Within PBE, ordered TlBr$_{0.5}$I$_{0.5}$ [No. 123] is found to have a hole mass (harmonic mean over directions) of 0.376 m_e, a shear modulus (Hill average) of 6.17 GPa, a Young's modulus (Hill average) of 16.24 GPa, an elastic constant C11 of 22.87 GPa and an elastic constant C12 of 15.99 GPa.
CdZnSe2 [P3m1] (at 6 GPa) was studied in r2SCAN+SOC, where its hole mass (harmonic mean over directions) equals 0.303 m_e.